r2SCAN gives tetragonal Pt-Fe-Co-Ni compound PtFeCo3Ni3 in P4mm (remark: doubtful: it includes the strain energy of another functional's geometry) a formation energy from the elements of -0.07 eV/atom. SCAN gives tetragonal Ba2Cl4I2Ni in I4/mmm a magnetization M of 0.22 μB per atom. PBEsol gives wurtzite BeO in P63mc (-3% uniaxial strain along [0001]) a calculated band gap of 7.51 eV. As measured, unstrained BeO (P63mc) has a band gap of 10.6 eV. PBE gives B2 PtMn in Pm-3m (at 10 GPa) a magnetization M of 2.17 μB per atom.